First-principles data

Formula & Symmetry & Functional & Result \\
\hline
CaAu4Al3 & P4/mmm, tetragonal & r²SCAN & Au quadrupolar coupling magnitude 88.3 MHz; highest pure quadrupole resonance frequency of gold 44.3 MHz \\
Pd2Au & Immm, orthorhombic & r²SCAN & Au quadrupolar coupling magnitude 15.0 MHz; highest pure quadrupole resonance frequency of gold 8.21 MHz \\
Mg2Ir2B & Immm, orthorhombic & r²SCAN & Ir quadrupolar coupling magnitude 616 MHz; highest pure quadrupole resonance frequency of iridium 325 MHz \\
SrIrCuGe2 & I-4m2, tetragonal & r²SCAN & Ir quadrupolar coupling magnitude 234 MHz; highest pure quadrupole resonance frequency of iridium 117 MHz \\
Sr2IrBiN & P4/mmm, tetragonal & r2SCAN+rVV10 & Ir quadrupolar coupling magnitude 1129 MHz; highest pure quadrupole resonance frequency of iridium 564 MHz \\
Sc3IrAu2 & P4/mmm, tetragonal & r²SCAN & Au quadrupolar coupling magnitude 12.3 MHz; highest pure quadrupole resonance frequency of gold 6.17 MHz \\
Cs2HgPuCl6 & Pmmn & r2SCAN+rVV10 & Hg quadrupolar coupling magnitude 40.4 MHz; highest pure quadrupole resonance frequency of mercury 22.2 MHz \\
BaIr3Ga2 & P6/mmm, hexagonal & r²SCAN & Ir quadrupolar coupling magnitude 299 MHz; highest pure quadrupole resonance frequency of iridium 150 MHz \\
Cu2HgGeTe2Se2 & Fmm2, orthorhombic & r2SCAN+rVV10 & Hg quadrupolar coupling magnitude 96.5 MHz; highest pure quadrupole resonance frequency of mercury 50.1 MHz; Ge quadrupolar asymmetry parameter ηQ 0.43 \\
SrHgPaCl6 & P-31c & r2SCAN+rVV10 & Hg quadrupolar coupling magnitude 9.30 MHz; highest pure quadrupole resonance frequency of mercury 4.65 MHz \\
LaAuSe2 & Pbcm, orthorhombic & r2SCAN+rVV10 & Au quadrupolar coupling magnitude 529 MHz; highest pure quadrupole resonance frequency of gold 274 MHz \\
Sr2Au2In & P4/mbm, tetragonal & r²SCAN & Au quadrupolar coupling magnitude 348 MHz; highest pure quadrupole resonance frequency of gold 178 MHz \\